Computed values

Cs₂CaZn₂S₄ (C2/m), +2% uniaxial strain parallel to [010]
functional: r²SCAN
remark: doubtful
direction-averaged hole mass m_h (harmonic mean): 1.000 m0

Rb₆Bi₂SC₄O₁₆ (Fd3̄)
functional: HSE06
remark: doubtful: it includes the strain energy of another functional's geometry
formation energy from the elements: -1.48 eV per atom

HfSeHBr (R3m)
functional: rev-vdW-DF2
c33: 42.11 GPa
c44: 9.37 GPa
polycrystalline Poisson's ratio ν (Hill average): 0.245
direction-averaged hole mass m_h (harmonic mean): 0.692 m0

Y₂ZrP₃ (P3̄m1)
functional: GGA-PBEsol
cell volume per atom: 20.4 Å³/atom

LiReO₄ (I4₁cd)
functional: r²SCAN
calculated lowest direct band-gap energy E_dir: 4.755 eV

CdAs₂ (I4₁22), (110) plane strained biaxially by +2%, remaining dimensions unchanged
functional: sX-LDA
threshold energy for strong absorption (10 per micrometer): 1.719 eV
power reflection coefficient at 589 nm: 44.14 %
refractive index at a wavelength of 589 nm: 4.673
589 nm extinction coefficient: 1.132
refractive index at a wavelength of 193 nm: 1.215
193 nm extinction coefficient: 2.157

MnFe4Pd2Ni (P4/mmm), +2.4% uniaxial strain along [100], other dimensions held
functional: TPSS
magnetic moment: 2.04 μ_B/atom

ZnInAlTe₄ (I4̄)
functional: PET-OMAD-S (machine-learned potential)
shear modulus (VRH average): 17.57 GPa
Young's modulus E in the Hill approximation: 43.88 GPa
c11: 43.66 GPa
c12: 17.77 GPa
c13: 23.75 GPa
c33: 45.06 GPa

CdHg₄STe₄ (Imm2)
functional: optPBE-vdW
cell volume per atom: 35.1 Å³/atom

AgTeS2 (Pmn21), at 4 GPa
functional: vdW-DF-C09
density of states N(E) averaged over approximately E_F ± 0.2 eV: 0.248 states/eV per atom

AgInS2 (Amm2)
functional: r²SCAN
density ρ: 4.802 g cm⁻³
mean NN distance: 2.462 Å
lattice parameter a: 8.303 Å
lattice parameter b: 8.224 Å
unit-cell edge length c: 11.62 Å
experimental value: AgInS2 (chalcopyrite, I-42d): density 5 g/cm³ (X-ray)

NaCl-type InP, (001) plane strained biaxially by -1%
functional: r²SCAN-L
density of states N(E) averaged over approximately E_F ± 0.2 eV: 0.532 states/eV per atom
avg. Fermi velocity v_F: 6.527 10⁵ m/s
elastic strain energy: 2.300 meV per atom
average in-plane stress (σ_xx + σ_yy)/2 (tensile > 0): -1.808 GPa